{"formula": "Ti2Ir2NiCuGa2", "sg": "P-4m2", "case": "neutral Ti-on-Cu antisite, 32-atom cell, from the pure elements", "xc": "PBEsol", "formation energy E_f [eV]": -0.72}